We ran transition-state theory on ωB97M-V//r2SCAN+rVV10 on the reaction O-H* + Ir(MeCp)(chd) → O-Ir(MeCp)(chd·H)* (Ir(MeCp)(chd) = (1,3-cyclohexadiene)(methylcyclopentadienyl)iridium) on SiOCH, modeled as methylated amorphous SiO<sub>2</sub> with 2.8 Si-CH<sub>3</sub> and 1.4 OH per nm² (lateral cell area 1.45 nm², under 10 Pa of gas) (remark: r2SCAN+rVV10 missed its lab check on sticking probabilities; one patch of a glass that a learned potential made; the product can fall back, so it assumes a further step that takes 1 s; the slab may have a lower form) and found that its log10 of the net rate per site in s⁻¹ at 150 °C, ignoring competing reactions is -10.8, its log10 of the net rate per site in s⁻¹ at 250 °C, ignoring competing reactions is -11.3, its log10 of the net rate per site in s⁻¹ at 350 °C, ignoring competing reactions is -12.0 and its log10 of the net rate per site in s⁻¹ at 450 °C, ignoring competing reactions is -12.5.

We ran transition-state theory on rev-vdW-DF2//r2SCAN+rVV10 on the reaction O-[C3H9Si]* + Hf(NMe2)4 → O-Hf(NMe2)3* + [C3H9Si]NMe2 (Hf(NMe2)4 = tetrakis(dimethylamido)hafnium) at a full inhibitor layer of (dimethylamino)trimethylsilane (bound by SiMe3(NMe2) + H* → SiC3H9* + C2H7N; 2.8 per nm²), less one molecule per cell, on wurtzite CoO(0001) with 5.7 bridging OH per nm² (a model of native cobalt oxide) (lateral cell area 1.40 nm², under 10 Pa of gas) (remark: not checked against measurements; this method nearly closes the oxide's gap; with estimated vibrations) and found that its log10 of the net rate per site in s⁻¹ at 150 °C, ignoring competing reactions is -13.9, its log10 of the net rate per site in s⁻¹ at 250 °C, ignoring competing reactions is -12.7 and its log10 of the net rate per site in s⁻¹ at 350 °C, ignoring competing reactions is -11.8.